{"compound": "TiRh2Sn", "space_group": "I4/mmm", "method": "PBEsol", "volumetric mass density [g/cm³]": 10.13, "mean nearest-neighbor separation [Å]": 2.741, "lattice parameter along the a axis [Å]": 4.086, "unit-cell edge length c [Å]": 7.311, "mean Rh-site bond distance (CN = 12) [Å]": 2.791}
{"compound": "tantalum molybdenum nitride (TaMo2N3)", "space_group": "R32", "method": "r2SCAN", "volumetric mass density [g/cm³]": 11.12, "mean nearest-neighbor separation [Å]": 2.188, "lattice parameter along the a axis [Å]": 5.015, "unit-cell edge length c [Å]": 8.531, "mean Mo-site bond distance (CN = 6) [Å]": 2.199}